Simulation summary

According to DD-r2SCANH with spin-orbit coupling, Al4Zn7Cd3Se15 (P1, triclinic) has a calculated band gap of 3.14 eV.

At the DD-r2SCANH with spin-orbit coupling level, Ba3Ge4Te (I4/mcm) shows a calculated band gap of 1.10 eV.

According to HSE06 hybrid DFT, AlLuO3 (P63cm, hexagonal) has a calculated band gap of 5.60 eV.

At the HSE06 hybrid DFT level, Ba4Zn5As4O3 (Pmna) shows a calculated band gap of 0.90 eV.

At the r2SCAN meta-GGA level, GaIr2 (Pbam, orthorhombic) shows a calculated band gap of 0.00 eV.

At the r2SCAN0 level, LuBa26O26N (Fm-3m, cubic) shows a calculated band gap of 3.15 eV.

According to r2SCAN+rVV10, Bi4Y5Se (I4/m, tetragonal) has a calculated band gap of 0.00 eV.

According to r2SCANh, AlPtTa (F-43m, cubic) has a calculated band gap of 1.26 eV.

At the DD-r2SCANH with spin-orbit coupling level, CdSe2O5 (C2/c, monoclinic) shows a calculated band gap of 5.78 eV.

At the HSE06 hybrid DFT level, Sr2SiO4 (Pnma, orthorhombic) shows a calculated band gap of 5.20 eV.

At the HSE06 hybrid DFT level, Y3La5O12 (P1, triclinic) shows a calculated band gap of 5.39 eV.

According to r2SCANh, catangasite (TaGa3Ca3Si2O14) has a calculated band gap of 5.71 eV.